DFT results

monoclinic Sc₂CuC₂ [C2/m], -1% [001] uniaxial strain; PET-OMat-S (machine-learned potential) (remark: doubtful: it relaxed to a cell whose proportions differ from the given one's by over 8%); average volume per atom 13.5 Å3/atom
Co6BGa2 [P-62m], no spin; MS-B86bl (remark: doubtful: it includes the strain energy of another functional's geometry); energy difference ΔE relative to the calculation started from ferromagnetic (FM) order 170.3 meV per Co atom